Computed values

MnCoSb4 (space group P2/m), +2% strain along the [100] axis, no transverse cell relaxation by PBEsol -> electronic density of states near the Fermi level (within about 0.2 eV) 0.487 states/eV per atom, spin polarisation in the vicinity of the Fermi level -37.05 %, maximum local spin moment 2.159 μB, strain energy 4.139 meV/atom, σ (uniaxial, tension positive) 3.412 GPa
W5Mo2 (space group Fmmm), +3.6% uniaxial strain along [010] by r²SCAN -> average volume per atom 16 Å³/atom
Ge2SbSe2I3 (space group Cmcm) by HSE06@PBE -> computed min. direct gap 1.512 eV
ordered HgS0.5Se0.5 (space group P3m1), +2% isotropic strain within the (0001) plane by PBEsol -> lattice parameter along the a axis 4.337 Å, cell length c 6.841 Å, density 7.634 g/cm3, mean nearest-neighbor separation 2.599 Å, minimum first-shell distance around Se 2.656 Å, largest Se–ligand distance in the first coordination shell 2.684 Å
ScPb2AsS6 (space group Fm-3m) by optB86b-vdW -> electronic density of states near the Fermi level (within about 0.2 eV) 0.551 states/eV per atom
Na3LiS4 (space group P-6m2), -3% uniaxial strain along [0001], other dimensions held by PBEsol -> strain energy 3.411 meV/atom, σ (uniaxial, tension positive) -1.739 GPa
Sr2PbTi3O9 (space group P4/mmm), +0.5% isotropic strain within the (001) plane by PET-MAD-S 1.6 (machine-learned potential) -> strain energy 0.658 meV/atom, average in-plane normal stress (+ tensile, − compressive) 1.742 GPa
ordered Hf0.25Ti0.75Si2 (space group Amm2) by PBE (remark: doubtful: it includes the strain energy of another functional's geometry) -> E_form -0.5 eV atom⁻¹
ordered Ge0.125Si0.875 (space group Amm2), at p = 6 GPa by PBEsol -> average volume per atom 19 Å³/atom
ordered Ta0.5Nb0.5P (space group P-6m2), at p = 4 GPa by PBE (remark: without LO-TO splitting) -> highest-frequency Γ mode without LO–TO splitting 405 cm^-1
FeCo2Pd5 (space group Pm) by r²SCAN -> electronic density of states near the Fermi level (within about 0.2 eV) 0.718 states/eV per atom, spin polarisation in the vicinity of the Fermi level -65.05 %, maximum local spin moment 3.268 μB
YTaAg3Ga3 (space group P-4m2) by PBEsol -> average volume per atom 18 Å³/atom
Li2GaScO4 (space group C2/m) by PET-OMat-S (machine-learned potential) -> GH 54.74 GPa, Young's modulus E in the Hill approximation 140.0 GPa, Poisson's ratio νH in the Hill approximation 0.279, vL (polycrystal) 6.627 km s⁻¹, S-wave velocity of the polycrystalline material 3.669 km s⁻¹, Debye temperature (elastic) 568.1 K
RuCo2Si6 (space group P-3m1), +2% biaxial strain in (11-20), no Poisson relaxation by PBEsol (remark: doubtful) -> strain energy 13.31 meV/atom
ordered WS1.5Se0.5, atomically thin sheet, uniaxial strain εyy = -1%, y in-plane and ⊥ shortest lattice vector by optB88-vdW -> computed min. direct gap 1.922 eV
ZrTi2N3 (space group Immm), [010] axis strained uniaxially by -1% by PBE -> average volume per atom 10 Å³/atom
NbMoN2 (space group P-3m1), -2.4% isotropic strain within the (10-10) plane by PET-MAD-S 1.6 (machine-learned potential) -> strain energy 22.97 meV/atom, average in-plane normal stress (+ tensile, − compressive) -14.66 GPa
SnPtSe4, atomically thin sheet by PBE -> computed band-gap energy 1.4 eV
YScAlN3 (space group Imm2) by SevenNet-l3i5 (machine-learned potential) -> lowest zone-center optical phonon frequency (negative if imaginary) -216.4 cm^-1
Cd2PbSSe2 (space group I-4m2), lattice parameters set to Cd2HgSSe2 values by PBE0 -> computed min. direct gap 2.373 eV
In2O (space group Pn-3m) by MACE-MPA-0 (machine-learned potential) -> average volume per atom 22 Å³/atom
Y4AgHg2In (space group R-3m), +1.12% shear, axes [0001] and [11-20] by PET-OMat-S (machine-learned potential) -> strain energy 0.195 meV/atom, σ_shear 0.219 GPa
SI2 (space group P42/mnm), on the lattice of SeI2 by r2SCAN+D3(BJ) -> effective mass of electrons 0.38 m_e
Pb3HfZr2O9 (space group Cmmm) by MACE-MPA-0 (machine-learned potential) -> average volume per atom 15 Å³/atom